Simulation summary

r²SCAN+rVV10 with HSE06 band edges gives the P6_3/mmc WSe2(0001)/Fm-3m NaCl(100) heterojunction a valence offset (film less substrate) of 2.51 eV and a conduction offset (film less substrate) of -2.76 eV.

r²SCAN+rVV10 with HSE06 band edges predicts that the I-42d ZnGeP2(101)/Fd-3m Ge(110) heterojunction has a valence offset (film less substrate) of -0.933 eV and a conduction offset (film less substrate) of 0.263 eV.

r²SCAN+rVV10 with HSE06 band edges predicts that the Fm-3m Na2Te(110)/P6_3/mmc Mg3BN3(10-10) heterojunction has a valence offset (film less substrate) of 0.0645 eV and a conduction offset (film less substrate) of 0.206 eV.

r²SCAN+rVV10 with HSE06 band edges gives R-3m CdCl2(0001) on Cmc21 Al4CO4(110) a valence offset (film less substrate) of -1.80 eV and a conduction offset (film less substrate) of -2.15 eV.

r²SCAN+rVV10 with HSE06 band edges predicts that the R-3c Ga2O3(01-12)/Pna2_1 MgSiN2(010) heterojunction has a valence offset (film less substrate) of -0.889 eV and a conduction offset (film less substrate) of -1.84 eV.

r²SCAN+rVV10 with HSE06 band edges gives Fm-3m CaTe(100) on Pm-3m Ca3SnO(100) a valence offset (film less substrate) of -2.27 eV and a conduction offset (film less substrate) of -0.484 eV.

r²SCAN+rVV10 with HSE06 band edges gives the Fm-3m Rb2Se(111)/Fd-3m MgAl2O4(111) heterojunction, coincidence cell 2 a valence offset (film less substrate) of 0.181 eV and a conduction offset (film less substrate) of -4.46 eV.

r²SCAN+rVV10 with HSE06 band edges predicts that the Fm-3m NaCl(100)/Cmc2_1 SrBi2Ta2O9(100) heterojunction has a valence offset (film less substrate) of -0.380 eV and a conduction offset (film less substrate) of 2.57 eV.

r²SCAN+rVV10 with HSE06 band edges predicts that Pnma PbBr2(001) on R-3c Al2O3(01-12), fit 2 has a valence offset (film less substrate) of 1.42 eV and a conduction offset (film less substrate) of -3.27 eV.

r²SCAN+rVV10 with HSE06 band edges predicts that R-3m RbLuSe2(11-20) on Fd-3m Ge(110) has a valence offset (film less substrate) of -1.62 eV and a conduction offset (film less substrate) of 0.368 eV.

r²SCAN+rVV10 with HSE06 band edges gives the P-4m2 CdZnTe2(100) [zincblende (110)]/P6_3/mmc WSe2(0001) heterojunction a valence offset (film less substrate) of -0.186 eV and a conduction offset (film less substrate) of -0.0723 eV.

r²SCAN+rVV10 with HSE06 band edges predicts that the Fddd SrN6(011)/F-43m LiAlSi(110) heterojunction has a valence offset (film less substrate) of -3.63 eV and a conduction offset (film less substrate) of 0.819 eV.

r²SCAN+rVV10 with HSE06 band edges predicts that the P4_12_12 SiO2(001)/R-3m AgScO2(01-12) heterojunction has a valence offset (film less substrate) of -2.04 eV and a conduction offset (film less substrate) of 2.00 eV.

r²SCAN+rVV10 with HSE06 band edges gives P63/m Ba4Ta2O9(0001) on P63/mmc CaIn2P2(0001) a valence offset (film less substrate) of -2.69 eV and a conduction offset (film less substrate) of 1.77 eV.

r²SCAN+rVV10 with HSE06 band edges predicts that the F-43m SiC(100)/P-4m2 InGaAs2(100) [zincblende (110)] heterojunction has a valence offset (film less substrate) of -1.35 eV and a conduction offset (film less substrate) of 0.315 eV.

r²SCAN+rVV10 with HSE06 band edges predicts that the P2_1/m TiS3(001)/Fd-3m Si(111) heterojunction has a valence offset (film less substrate) of 0.292 eV and a conduction offset (film less substrate) of 0.263 eV.

r²SCAN+rVV10 with HSE06 band edges gives the Pnma BaI2(100)/Fm-3m BaO(100) heterojunction a valence offset (film less substrate) of -2.64 eV and a conduction offset (film less substrate) of -1.97 eV.

r²SCAN+rVV10 with HSE06 band edges predicts that the F-43m GaP(110)/F-43m GaSb(110) heterojunction has a valence offset (film less substrate) of -0.693 eV and a conduction offset (film less substrate) of 0.905 eV.

r²SCAN+rVV10 with HSE06 band edges gives the P6_3/mmc BaAgP(10-10)/F-43m ScNiSb(110) heterojunction, coincidence cell 2 a valence offset (film less substrate) of -0.00736 eV and a conduction offset (film less substrate) of 0.367 eV.

r²SCAN+rVV10 with HSE06 band edges gives the R-3m KTbS2(10-14)/P-3m1 MgCl2(0001) heterojunction (remark: 4f levels left out) a valence offset (film less substrate) of 3.84 eV and a conduction offset (film less substrate) of -0.0259 eV.

r²SCAN+rVV10 with HSE06 band edges gives the P-3m1 Pr2O2Se(01-11)/I4/mmm Sr2TiO4(001) heterojunction (remark: 4f levels left out) a valence offset (film less substrate) of 1.13 eV and a conduction offset (film less substrate) of 0.595 eV.

r²SCAN+rVV10 with HSE06 band edges predicts that the P4_2/mnm MnO2(100)/I4/mmm Ba2PbO4(001) heterojunction has a valence offset (film less substrate) of -0.460 eV and a conduction offset (film less substrate) of -1.10 eV.

r²SCAN+rVV10 with HSE06 band edges gives the R-3m RbErO2(10-11)/I-42d CdGeAs2(110) heterojunction (remark: 4f levels left out) a valence offset (film less substrate) of -3.01 eV and a conduction offset (film less substrate) of 1.63 eV.

r²SCAN+rVV10 with HSE06 band edges predicts that the C2/c GdNbO4(110)/I4/mmm Ca4Bi2O(001) heterojunction (remark: 4f levels left out) has a valence offset (film less substrate) of -4.67 eV and a conduction offset (film less substrate) of -0.405 eV.